Calculations on Br substituting for S in stannite Cu2HgGeS4 (space group I-42m) (1 in 16) with DFT (LDA) (remark: doubtful: it includes the strain energy of another functional's geometry) yield an energy of substitution of 0.6 eV.